Computed values

r2SCAN run on KCdFBrCl in P1 finished: enthalpy of formation = -1.98 eV/atom
PBEsol+DMFT run on Co2Ni9As in P4/mmm, no. 123 finished: long-time d-shell moment in the paramagnet (maximum over sites) = 1.387 μB, instantaneous d-shell moment (maximum over sites) = 1.785 μB, effective mass enhancement = 2.822
r2SCAN run on LiNbO3-type magnesium titanate, +0.75% uniaxial strain parallel to [1-100] finished: theoretical electronic band gap = 3.88 eV [measured: unstrained MgTiO3 (geikielite, R-3): band gap = 3.7 eV]
rigid-ion Morse (force field) run on Mg3ZnGe8O20 in Pm, no. 6 finished: lowest zone-center optical phonon frequency (negative if imaginary) = -53.37 1/cm